Computed values

Crystal & Method & Electron–LO-phonon coupling constant αe & Binding energy of the electron polaron [meV] & e⁻ polaron eff. mass [m₀] & αh & Average longitudinal optical (LO) phonon energy [meV] \\
\hline
moganite (O2Si) & r2SCAN meta-GGA & 1.61 & 172 & 0.68 & 5.48 & 104 \\